Computed values

r²SCAN+D4 predicts that YSc₃Hf₅Ge₈Se₂₄ (Cm, No. 8) has a shear modulus of elasticity of 24 GPa and a Young's modulus E of 57 GPa.